DFT results

According to r2SCAN+rVV10, triclinic Cl2CuSe6 (P-1) has a m_e* (DOS) of 6.3 m₀, an electron effective density of states (Nc) at 300 K of 4e+20 cm^-3, an energy separation to the next conduction band of the same spin of 0.88 eV, a hole mass of 3.8 m₀, a density-of-states mass m_d* for holes of 5.5 m₀ and an effective density of states in the valence band at 300 K of 3.2e+20 cm^-3.